Calculated properties

| Formula | Space group | System | Functional | Electron affinity [eV] |
|---|---|---|---|---|
| BaCuAs | P213 | (001) surface, 16.5 Å film | hybrid DFT (HSE06) | 1.85 |